hybrid DFT (HSE06) predicts that near-interface N_O after H addition in a stack of amorphous Al2O3 on (001)-oriented bixbyite In2O3 (depth into In2O3 (bixbyite) from interface 1: 2.5 Å) (remark: one site in one model; the passivant doesn't stay bonded at the defect; its depth differs with its charge; not checked against measurements) has a binding energy (positive if bound) relative to interstitial H 7.3 Å into the bixbyite In2O3 (Fermi level at mid-gap of bixbyite In2O3) of -0.30 eV.